Computed values

According to RPBE//rev-vdW-DF2, the reaction SiCl2* → SiCl* + Cl* on Rh(211) has a forward activation barrier from the adsorbed reactant of 0.02 eV and a TS energy vs. gas-phase reactant of -2.79 eV.
According to rev-vdW-DF2, MoO(NH₃)Cl₂(ad) → MoO(NH₃)Cl(ad) + Cl(ad) on β-Mo₂N(001) (Mo/N-terminated) (remark: this method missed its lab check) has a forward activation barrier from the adsorbed reactant of 0.02 eV.
According to RPBE//rev-vdW-DF2, the decomposition of surface-bound CH₃N to surface-bound CH₂N and hydrogen adatom on Mo(110) has a forward activation barrier from the adsorbed reactant of 0.58 eV.
According to r2SCAN+rVV10//rev-vdW-DF2, the bond-breaking step that turns adsorbed Ti(NH₂)Br into adsorbed Ti(NH)Br plus hydrogen adatom on N/Ti-terminated TiN(100) (remark: the same calculation in rev-vdW-DF2 missed its lab check; the barrier may be too low, as DFT didn't follow the whole path) has a forward activation barrier from the adsorbed reactant of 0.84 eV.